bare Ge(100), with buckled dimers (p(2×2)), surface Ge atom (bonded to 3 Ge, and to Si of the adsorbate; 0.4 Å below the adsorbate-free surface's top heavy atom) beside intact adsorbed Si2Cl6, coverage 0.78 per nm² / r2SCAN on r2SCAN+rVV10 geometries (remark: at best metastable, as a reacted form is lower) / Bader charge on Ge in the ground state: -0.05 e / final-state Bader charge of Ge, including the core-hole charge: -0.49 e